DFT results

Task: estimate the r2SCAN result for La3Zn8GaIn3 [P1] (close pair).
Answer: density of states within about 0.4 eV of the Fermi level 0.389 states/eV per atom

Q: What does PET-OMat-S (machine-learned potential) give for rock-salt plutonium monobismuthide (remark: not the ground state)?
A: The volume is 33 Å³/atom.

Q: What does r2SCAN give for MnRu2As [Fm-3m, cubic]?
A: The lattice constant a is 5.997 Å.

Task: estimate the r2SCAN result for the (100) facet of Ba3Al2Ge2 [Immm, orthorhombic] (10.8 Å thick film).
Answer: density of states within about 0.2 eV of the Fermi level 0.916 states/eV per atom